Formula & Symmetry & Theory & Result \\
\hline
Pd$_3$Pt$_3$In$_2$Ge & P-62m, No. 189 & r2SCAN & volume per atom 16.6 Å³/atom \\
ZnBe$_2$MoN$_4$ & I-4, No. 82 & HSE06, on the structure from r2SCAN+rVV10, of the electrons alone, at long wavelengths & n$_{HSE06}$ 2.546; optical birefringence from the HSE06 hybrid functional 0.039 \\
cesium bismuth indium iodide Cs2BiInI6 & Fm-3m, No. 225 & HSE06 & theoretical E$_{gap}$ 0.70 eV \\
BaMnF$_3$ & Pm-3m, No. 221 & r2SCAN+U & ρ 4.80 g/cm3; energy relative to the most stable decomposition products 592 meV atom⁻¹; D(E$_F$) 0.58 per eV per atom \\
potassium hexabromostannate (K$_2$SnBr$_6$) & P1, No. 1 & PBEsol & net spin moment 0.00 μB/atom \\
wolframite-type gallium tantalate & - & PBE & ΔE$_f$ -2.41 eV atom⁻¹ \\
Li2ZrBr4Cl2 & Cc & HSE06 & theoretical direct gap E$_g$^dir 4.07 eV \\
radium cadmium tungsten oxide Ra2CdWO6 & Fm-3m, No. 225 & r2SCANh & net spin moment 0.00 μB/atom \\